DFT results

- Ag6Mn2Pd3 in C2/m: WC total magnetic moment per atom 0.8 μB per atom
- stannite Cu2Se4SnZn, C_Se, 1 in 16: r²SCAN ΔE_sub 4.0 eV
- Al4W in P1, Fe_Al (site 5 of 7), 1 in 24: HSE electronic density of states near the Fermi level (within about 0.4 eV) 0.230 states/eV per atom, spin polarization near EF 8.00 %, net spin magnetisation per cell 3.423 μ_B, largest atomic spin magnetic moment 3.291 μ_B
- MnNb14W in P4/mmm, neutral Vac_Nb (site 2 of 5), 32-atom cell, from the pure elements: HSE (remark: doubtful: it includes the strain energy of another functional's geometry) formation energy E_f 2.3 eV
- CdSe4TeZn4 in R3m: PET-MAD-S 1.6 (machine-learned potential) average volume per atom 25 Å^3/atom
- Bi2Se2Te in R3m: TASK electron band mass 0.19 m₀
- BaSi2 in C2/m: GGA-PBEsol cell length a 12.14 Å, lattice constant b 4.176 Å, unit-cell edge length c 7.171 Å, crystallographic density Dx 4.378 g/cc, avg. NN distance rNN 2.736 Å, ∠(a, c) of the conventional cell 126.2 degrees [measured: BaSi2 (orthorhombic BaSi2 type, Pnma): density 3.54 g/cm³]
- Sr2P in Fd-3m, (110) surface, 11.0 Å film: MS-B86bl electronic density of states near the Fermi level (within about 0.2 eV) 0.339 states/eV per atom
- Se4Ti5 in I4/m, Na_Ti (7-fold site), 20% Na: v2-sregTM electronic density of states near the Fermi level (within about 0.4 eV) 0.804 states/eV per atom
- Cd4Se3Te in P-43m: GGA-PBEsol electron band mass 0.04 m₀
- Ga4La9 in I4/m, (001) facet, 7.6 Å film: r²SCAN avg. NN distance rNN 3.105 Å, film thickness t from the outermost nuclear positions 6.275 Å, closest atom–atom distance 3.070 Å
- Ti3MoC4 in R-3m: r²SCAN+rVV10 average volume per atom 10 Å^3/atom
- Ca4In3Mg in R-3m, Sn_Mg, 1 in 4: HSE ΔE_sub -0.8 eV
- tetragonal AlPt3 in P4/mbm, Ag_Al, 1 in 8: HSE (remark: doubtful) ΔE_sub 3.9 eV
- CaGePRh2 in I4mm, (100) facet, 4.0 Å film: r²SCAN specific surface energy 1.4 J/m²
- GeMoSi3W in Cmcm, (010) facet, 11.9 Å film: r²SCAN+D3(BJ)+SOC specific surface energy 2.7 J/m²